DFT results

SiHCl3* → SiCl3* + H* on Cl-precovered, Si-terminated Mo3Si(110) (8.9 Cl/nm²), 1.35 nm² of surface per periodic cell / harmonic transition-state theory on rev-vdW-DF2 (remark: this method missed its lab check on clean surfaces' barriers; the layer rearranges into a higher form than its reference, and a lower one may exist; DFT didn't follow the whole path; may be too fast, as any rise to the separated fragments isn't counted) / log10 kf(200 °C) in s⁻¹ -15.6 / log10 kf(300 °C) in s⁻¹ -10.9 / log10 kf(400 °C) in s⁻¹ -7.6 / log10 of the reactive uptake coefficient at 300 °C, excluding site blocking by the layer -24.6
amorphous indium tin zinc oxide (In:Sn:Zn = 1:1:1 in atomic ratio) with interstitial hydrogen / HSE06 (remark: a learned potential made the glass; not checked against measurements; the RPA puts such levels lower in energy) / intersite standard deviation of the (+1/-1) level position (hydride centres only in the -1 state) 0.25 eV
zinc-blende GaP (F-43m), O on P's site next to O on P's site, charge +2, C2v symmetry, local vibrational mode: the 3rd highest of 6 found about its light atoms, shared by the defect's O and O / r²SCAN (remark: may lie within the host's longitudinal optical band) / wave number within the harmonic approximation 419 cm⁻¹ / harmonic vibrational frequency (64-site supercell, single k-point) 416 cm⁻¹ / ω_harm (¹⁸O substituted for ¹⁶O at both defect O atoms) 402 cm⁻¹
Si2H6 adsorbed on the Si-terminated TaSi2(10-12) surface pre-covered by 15.7 F nm⁻², 1.53 nm² of surface per periodic cell / rev-vdW-DF2 (remark: this method missed its lab check on clean surfaces; the surface itself rearranges; the layer rearranges into a lower form than its reference; it may split as it lands; an adsorbate has partly split; the layer has a lower arrangement that the search missed; the search may have missed a lower arrangement of the layer; may include a further rebuilding of the surface; it binds differently on the clean surface) / shift in adsorption energy vs. the clean surface (positive if weaker) 0.99 eV
free-standing α-Al2O3(0001) slab (corundum, R-3c) with 7 cation layers, indexed on a 4.8 × 4.8 × 13.0 Å cell, 2×2 cell, bare, 2 Ca for Al and 1 O vacancy per 78 Å² cell, dopants in the middle layers / r2SCAN+rVV10 (remark: not checked against measurements; includes a lasting rearrangement of the host) / solution energy (taking up rock-salt CaO and giving off corundum) 2.303 eV per Ca / magnitude of the change in the vacuum-level step ΔE_vac due to doping 0.42 eV
Si-terminated HfSi(210) slab with SiClN(CH3)2 adsorbed (bulk axes b < c < a) / RPBE//rev-vdW-DF2 (remark: the same calculation in rev-vdW-DF2 missed its lab check) / formation energy, gas references CH4, NH3, SiH4, HCl and H2 0.81 eV
V2N (P-31m), Sn on N's site, the lowest of the inequivalent sites / r²SCAN / QTAIM atomic charge q(Sn) -1.06 e / local magnetic moment on Sn 0 μB / relaxation volume 19.1 Å3 / d_min(Sn-V) 2.36 Å
bixbyite In2O3, substitutional Os impurity at the In site (OsIn), on In bonded to 6 O at 2.18 Å on average, magnetization 2 μB per cell at charge +3 and 3 μB per cell at charge +2, not the lowest-energy form at charge +3 / DD-r2SCAN (remark: such values missed their lab check) / luminescence band width at 0 K for capture of an electron by the defect with charge +3 0.50 eV
amorphous InGaZnO4 with 6.9 OH per nm², band of the O-H stretch of hydrogen-bonded OH bonded to Si (one mode per cell) at the reacting site after the step O-SiH2(NEt2)* + H2O → O-SiH2(OH)* + HNEt2 (earlier: SiH2(NEt2)2 binds at O-H and loses NEt2 as HNEt2), 1.2 nm² cell / r2SCAN+rVV10 (remark: such values missed their lab check in r2SCAN+rVV10; one small patch, and a learned potential made the glass; the product may have lower forms) / wave number (harmonic) 3065 cm⁻¹ / harmonic frequency ω of the deuterated analog (D for H) 2240 cm⁻¹
Ag_6 on W(110)-(2×1)-O (0.5 ML, threefold hollow sites), minimum-energy piled-up or vertical arrangement / r2SCAN+rVV10 / closest Ag···Ag contact within the cluster 2.68 Å / shortest adsorbate–O(surface) distance 2.45 Å / cluster charge by Bader (QTAIM) partitioning -0.05 e / net spin magnetization of the cluster by Hirshfeld partitioning 0.0 μB / cluster–support adhesion energy, E_adh (gas-phase cluster fixed in the adsorbed geometry as reference, positive for binding) 8.08 eV
bare RuO2(110), ordered monolayer of the amine C18H39N (R-NH2 → RNH2*, R = octadecyl), 2.55 molecules per nm², 1 per cell / r2SCAN+rVV10 on rev-vdW-DF2 geometries (remark: this kind of calculation missed its lab check; r2SCAN+rVV10's magnetism here may be an artefact; such changes were mostly too negative; without spin, though the layer may be magnetic) / ΔWF upon coating -1.76 eV
MoCpN adsorbed on Mo(110) precovered with 10.7 O per nm², 1.12 nm² of surface per periodic cell / rev-vdW-DF2 (remark: the layer has a lower arrangement that the search missed) / total net Bader charge summed over the adsorbate atoms -0.18 e / adsorption-induced work function change -1.09 eV / largest harmonic frequency of the adsorbed species 3170 cm⁻¹
TS1 for Al–As bond cleavage in Al(OH)2(H2O)-AsH2 (AlAs cluster model) by aqueous OH⁻, 3 further explicit waters, etchant at 1 mol/L, hydrolysis; at this point: Al-As breaks / B3LYP-D4/C-PCM / d(Al–As) for the bond to the leaving group 3.660 Å / magnitude of the unstable-mode frequency 52 cm⁻¹
alpha-cristobalite SiO2 (101) (chlorine coverage: 4.9 atoms/nm²), one impact of a neutral 25 eV Ar atom, 0° incidence, line of flight 1.52 Å from Cl located 1.5 Å above the top and 1.48 Å from Si located 0.5 Å under the top, surface temperature 0 K, at the frame of greatest force on the projectile / r²SCAN (remark: not checked against measurements; one trajectory, not a mean) / E_pot relative to the resting slab plus the isolated projectile 7.01 eV
β-Si3N4(0001) at 6.0 Si-H/nm² plus 6.0 NH/nm², etch step (*N)2(*NH)SiH + HF(g) + HF(g) → (*N)(*NH)SiHF + *NH + HF(g) (HF breaking the Si-N back bond (to *N), with a second HF as the proton's relay), computational cell spanning 1.50 nm² in the surface plane / r2SCAN+rVV10 / Si–F distance of the newly created bond at the product geometry 1.61 Å / N–H distance of the newly created bond at the product geometry 1.01 Å
4H-CSi (P63mc, #186), O–Ti defect pair (OC–TiSi), 4H polytype, charge -1, spin 1/2, on the hexagonal site of C and the quasi-cubic site of Si, about Cs symmetry, nucleus: C with 3 Si at 1.84 to 1.86 Å and 1 Ti at 2.30 Å, 2.3 Å from the atom with the most spin / PBEsol on HSE06 geometries / isotropic HFCC for ¹³C -9.61 MHz / axial component b of the carbon-13 hyperfine tensor (A∥ = a + 2b) -0.48 MHz / Voronoi atomic spin population ρ 0.008 electrons